Simulation summary

surface decomposition of AlBr2Cl* to AlBr2* + Cl* on the Al termination of Al3Ta(110); rev-vdW-DF2 (remark: this method missed its lab check; no saddle was found on the path; the top lies below the separated reactants or products); E_a along the proposed path (from the adsorbed reactant) 0.34 eV; maximum energy along the proposed reaction path, relative to the gas-phase reactant -2.07 eV
bond-breaking step O3* → O2* + O* on oxygen-precovered iridium (111), 5.8 O nm⁻², 1.03 nm² cell; r2SCAN+rVV10//rev-vdW-DF2 (remark: the same calculation in rev-vdW-DF2 missed its lab check on clean surfaces' barriers; an adsorbed state may be short-lived; it may split as it lands; no saddle was found on the path); E_a along the proposed path (from the adsorbed reactant) 0.00 eV
reaction CH2C* → CH2* + C* on Si-terminated hexagonal MoSi2(10-11); r2SCAN+rVV10//rev-vdW-DF2 (remark: the same calculation in rev-vdW-DF2 missed its lab check; no saddle was found on the path); E_a along the proposed path (from the adsorbed reactant) 1.59 eV
RhCl2* → RhCl* + Cl* on Rh(111) precovered with 9.9 O/nm², 1.01 nm² cell; optB88-vdW//rev-vdW-DF2 (remark: the same calculation in rev-vdW-DF2 missed its lab check on clean surfaces' barriers; the layer rearranges into a higher form than its reference, and a lower one may exist; the barrier may be too high, as the path starts above the reactants' lowest state; the search may have missed a lower arrangement of the layer; no saddle, and the path may rise further); E_a along the proposed path (from the adsorbed reactant) 0.55 eV; maximum energy along the proposed path relative to the separately adsorbed products 0.06 eV
the reaction Ru(C2H4)* → Ru* + C2H4* on Ru(10-15); rev-vdW-DF2 (remark: this method missed its lab check; no saddle was found on the path); E_a along the proposed path (from the adsorbed reactant) 0.21 eV
CHC* → C2* + H* on Mo(110) precovered with 14.3 O/nm², 1.12 nm² cell; r2SCAN+rVV10//rev-vdW-DF2 (remark: the same calculation in rev-vdW-DF2 missed its lab check on clean surfaces' barriers; the surface itself rearranges; the layer rearranges into a higher form than its reference, and a lower one may exist; the search may have missed a lower arrangement of the layer; no saddle, and the path may rise further); E_a along the proposed path (from the adsorbed reactant) 2.23 eV
CH3N(C)CH2CH2N(CH)CH3(a) → CH3N(C)CH2CH2N(C)CH3(a) + H(a) on CoAl(110)-Al/Co; RPBE//rev-vdW-DF2 (remark: no saddle was found on the path; the top lies below the separated reactants or products); E_a along the proposed path (from the adsorbed reactant) -0.08 eV
AlH2F(ads) → AlHF(ads) + H(ads) on the W(110) surface; RPBE//rev-vdW-DF2 (remark: no saddle, as the path falls straight to the products); E_a along the proposed path (from the adsorbed reactant) 0.02 eV; maximum energy along the proposed reaction path, relative to the gas-phase reactant -2.85 eV
the reaction SiClN(CH3)2* → SiN(CH3)2* + Cl* on Si-terminated CoSi2(111); rev-vdW-DF2 (remark: this method missed its lab check; no saddle was found on the path); E_a along the proposed path (from the adsorbed reactant) 0.70 eV